Computed values

fluorinated β-phase Ga$_{2}$O$_{3}$(010) with 11.6 F per square nanometre, reaction Ga* + 3 F* + HCOOH(g) → Ga vacancy + GaF2(HCOO)(g) + HF(g) at a top Ga atom (originally bonded to 3 F and 2 O), A = 1.37 nm² per surface cell by RPBE//r²SCAN+rVV10 (remark: r2SCAN+rVV10 missed its lab check on which materials etch; the surface is metastable, as it has a lower form) => energy of the overall reaction per atom removed 1.95 eV
fluorinated m-HfO$_{2}$($\bar{1}$11) with 18.3 F/nm², reaction Hf* + 4 F* + Al(CH3)3(g) → Hf vacancy + HfF3(CH3)(g) + AlF(CH3)2(g) at a top Hf atom (originally bonded to already come out onto the surface, 6.3 Å from its site, and has 6 F), 1.31 nm² supercell with the surface rebuilt by rev-vdW-DF2//r²SCAN+rVV10 (remark: r2SCAN+rVV10 missed its lab check on which materials etch; the surface has many rebuilt forms, and lower ones may exist; the surface is metastable, as it has a lower form) => energy of the overall reaction per atom removed 2.35 eV
LaF$_{3}$ (bulk) [P-3c1], etch reaction LaF3(s) + 2 pyridine(g) → LaF3(py)2(g) (py = pyridine) by rev-vdW-DF2//r²SCAN+rVV10 (remark: only r2SCAN+rVV10 has a lab check's verdict) => energy of the overall reaction per atom removed 2.08 eV
fluorinated m-HfO$_{2}$($\bar{1}$11) with 18.3 F/nm², reaction Hf* + 4 F* + 2 H2(g) → Hf vacancy + HfH2F2(g) + 2 HF(g) at a top Hf atom (originally bonded to already come out onto the surface, 6.3 Å from its site, and has 6 F), 1.31 nm² supercell with the surface rebuilt by RPBE//r²SCAN+rVV10 (remark: r2SCAN+rVV10 missed its lab check on which materials etch; the surface has many rebuilt forms, and lower ones may exist; the surface is metastable, as it has a lower form) => energy of the overall reaction per atom removed 5.21 eV
SrF$_{2}$ (bulk) [Fm-3m], etch reaction SrF2(s) + Hacac(g) → SrF(acac)(g) + HF(g) by HSE06-D3(BJ)//r²SCAN+rVV10 (remark: only r2SCAN+rVV10 has a lab check's verdict) => energy of the overall reaction per atom removed 4.04 eV
MgCl$_{2}$ (bulk) [R-3m], etch reaction MgCl2(s) + HCOOH(g) → MgCl(HCOO)(g) + HCl(g) by HSE06-D3(BJ)//r²SCAN+rVV10 (remark: only r2SCAN+rVV10 has a lab check's verdict) => energy of the overall reaction per atom removed 2.60 eV
ZnF2(110), reaction Zn* + 2 F* + 2 Al(CH3)3(g) → Zn vacancy + Zn(CH3)2(g) + 2 AlF(CH3)2(g) at a top Zn atom (originally bonded to 5 F), 1.65 nm² cell by ωB97M-V//r²SCAN+rVV10 (remark: r2SCAN+rVV10 missed its lab check on which materials etch) => energy of the overall reaction per atom removed 1.32 eV
β-ZrF$_{4}$(100) slab, reaction Zr* + 4 F* + 3 iPrOH(g) → Zr vacancy + ZrF(OiPr)3(g) + 3 HF(g) at a top Zr atom (originally bonded to 6 F), A = 1.54 nm² per surface cell by RPBE//r²SCAN+rVV10 (remark: r2SCAN+rVV10 missed its lab check on which materials etch) => energy of the overall reaction per atom removed 2.22 eV
5-coordinate surface site on α-AlF$_{3}$(01$\bar{1}$2), reaction Al* + 3 F* + 3 H(Me2amd)(g) → Al vacancy + Al(Me2amd)3(g) + 3 HF(g) (Me2amd = N,N'-dimethylacetamidinate) at a top Al atom (originally bonded to 5 F), A = 1.92 nm² per surface cell by ωB97M-V//r²SCAN+rVV10 (remark: r2SCAN+rVV10 missed its lab check on which materials etch) => energy of the overall reaction per atom removed 6.41 eV
fluorinated wurtzite ZnO(10-10), with 11.9 F per nm², reaction Zn* + 2 F* + 2 C2H6(g) → Zn vacancy + Zn(C2H5)2(g) + 2 HF(g) at a top Zn atom (originally bonded to 4 F and 1 O), 1.34 nm² cell by HSE06-D3(BJ)//r²SCAN+rVV10 (remark: r2SCAN+rVV10 missed its lab check on which materials etch; the surface is metastable, as it has a lower form) => energy of the overall reaction per atom removed 4.46 eV
amorphous Al$_{2}$O$_{3}$ with 7.2 F/nm², reaction Al* + 3 F* + H(Me2amd)(g) → Al vacancy + AlF2(Me2amd)(g) + HF(g) (Me2amd = N,N'-dimethylacetamidinate) at a top Al atom (originally bonded to 2 O and 2 F), A = 1.11 nm² per surface cell by HSE06-D3(BJ)//r²SCAN+rVV10 (remark: r2SCAN+rVV10 missed its lab check on which materials etch; one patch of a glass that a learned potential made; the surface is metastable, as it has a lower form) => energy of the overall reaction per atom removed 2.73 eV
β-ZrF$_{4}$(100) slab, reaction Zr* + 4 F* + 3 Sn(acac)2(g) → Zr vacancy + ZrF(acac)3(g) + 3 SnF(acac)(g) at a top Zr atom (originally bonded to 6 F), A = 1.54 nm² per surface cell by rev-vdW-DF2//r²SCAN+rVV10 (remark: r2SCAN+rVV10 missed its lab check on which materials etch) => energy of the overall reaction per atom removed 1.87 eV
CuCl$_{2}$(001) surface, reaction Cu* + 2 Cl* + NH3(g) → Cu vacancy + CuCl2(NH3)(g) at a top Cu atom (originally bonded to 4 Cl), A = 1.67 nm² per surface cell by rev-vdW-DF2//r²SCAN+rVV10 (remark: not checked against measurements; a lower magnetic state may exist; its electronic state is in doubt) => energy of the overall reaction per atom removed 1.73 eV
GaF$_{3}$(01$\bar{1}$2) surface at its five-coordinated site, reaction Ga* + 3 F* + 2 pyridine(g) → Ga vacancy + GaF3(py)2(g) (py = pyridine) at a top Ga atom (originally bonded to 5 F), A = 2.01 nm² per surface cell by RPBE//r²SCAN+rVV10 (remark: not checked against measurements) => energy of the overall reaction per atom removed 0.55 eV
YF$_{3}$(010) surface, reaction Y* + 3 F* + 2 Ga(NMe2)3(g) → Y vacancy + YF(NMe2)2(g) + 2 GaF(NMe2)2(g) at a top Y atom (originally bonded to 8 F), A = 1.66 nm² per surface cell by rev-vdW-DF2//r²SCAN+rVV10 (remark: r2SCAN+rVV10 missed its lab check on which materials etch) => energy of the overall reaction per atom removed 6.97 eV
HfF4(100), reaction Hf* + 4 F* + Hhfac(g) → Hf vacancy + HfF3(hfac)(g) + HF(g) at a top Hf atom (originally bonded to 6 F), 1.52 nm² cell by HSE06-D3(BJ)//r²SCAN+rVV10 (remark: r2SCAN+rVV10 missed its lab check on which materials etch) => energy of the overall reaction per atom removed 3.11 eV
ScF$_{3}$(100) (6-fold coordinated site), reaction Sc* + 3 F* + 2 HI(g) → Sc vacancy + ScFI2(g) + 2 HF(g) at a top Sc atom (originally bonded to 6 F), A = 1.62 nm² per surface cell by HSE06-D3(BJ)//r²SCAN+rVV10 (remark: r2SCAN+rVV10 missed its lab check on which materials etch; includes a rearrangement of the surface; the vacancy's form may be peculiar to r2SCAN+rVV10) => energy of the overall reaction per atom removed 5.29 eV
FeCl$_{2}$ (bulk) [C2/m], etch reaction FeCl2(s) + CO(g) → FeCl2(CO)(g) by RPBE//r²SCAN+rVV10 (remark: only r2SCAN+rVV10 has a lab check's verdict) => energy of the overall reaction per atom removed -0.04 eV
SnF$_{4}$ (bulk) [I4/mmm], etch reaction SnF4(s) + 2 HNMe2(g) → SnF2(NMe2)2(g) + 2 HF(g) by HSE06-D3(BJ)//r²SCAN+rVV10 (remark: only r2SCAN+rVV10 has a lab check's verdict) => energy of the overall reaction per atom removed 2.42 eV
LaCl$_{3}$ (bulk) [P63/m], etch reaction LaCl3(s) + 2 CO(g) → LaCl3(CO)2(g) by r²SCAN+rVV10 => energy of the overall reaction per atom removed 2.55 eV
NiCl$_{2}$ (bulk) [R-3m], etch reaction NiCl2(s) + H2(g) → NiHCl(g) + HCl(g) by RPBE//r²SCAN+rVV10 (remark: only r2SCAN+rVV10 has a lab check's verdict) => energy of the overall reaction per atom removed 2.39 eV
fluorinated anatase TiO$_{2}$(101) at 10.3 F/nm², reaction Ti* + 4 F* + 2 Sn(acac)2(g) → Ti vacancy + TiF2(acac)2(g) + 2 SnF(acac)(g) at a top Ti atom (originally bonded to 4 O and 2 F), A = 1.16 nm² per surface cell by rev-vdW-DF2//r²SCAN+rVV10 (remark: r2SCAN+rVV10 missed its lab check on which materials etch) => energy of the overall reaction per atom removed 2.45 eV
bulk LiF [Fm-3m], etch reaction LiF(s) + Hacac(g) → Li(acac)(g) + HF(g) by r²SCAN+rVV10 => energy of the overall reaction per atom removed 2.31 eV
CoCl$_{2}$ (bulk) [R-3m], etch reaction CoCl2(s) + H2(g) → CoHCl(g) + HCl(g) by rev-vdW-DF2//r²SCAN+rVV10 (remark: only r2SCAN+rVV10 has a lab check's verdict; a structure isn't fully relaxed) => energy of the overall reaction per atom removed 3.59 eV
clean In$_{2}$O$_{3}$(111) surface of the bixbyite phase, reaction In* + 3 HCOOH(g) → In vacancy holding 3 H + In(HCOO)3(g) at a top In atom (originally bonded to 5 O), A = 1.78 nm² per surface cell by HSE06-D3(BJ)//r²SCAN+rVV10 (remark: r2SCAN+rVV10 missed its lab check on which materials etch; the last uptake includes an O atom's return to its site) => energy of the overall reaction per atom removed -0.72 eV